Calculated properties

GeHfO$_{4}$ in F$\bar{4}$3m by DFT (PBEsol) -> K$_{0}$ 102 GPa [expt.: GeHfO4 (I41/a): bulk modulus = 242 GPa]
SnHf$_{5}$N$_{8}$ in F$\bar{4}$3m by PET-OMat-S (machine-learned potential) -> K$_{0}$ 198 GPa
FePt3Co2 in Pmmm by EAM (force field) -> K$_{0}$ 228 GPa
YIn$_{2}$AlN$_{4}$ in Pm by PET-OMAD-S (machine-learned potential) -> K$_{0}$ 137 GPa
D03 Cu3Al in Fm-3m by DFT (LDA) -> K$_{0}$ 164 GPa
In$_{2}$PAs in P3m1 by DFT (PBE) -> K$_{0}$ 53 GPa
Ba$_{3}$Zr$_{2}$TiO$_{9}$ in P4/mmm by MACE-MPA-0 (machine-learned potential) -> K$_{0}$ 154 GPa
YGaO$_{3}$ in R32 by DFT (PBE) -> K$_{0}$ 159 GPa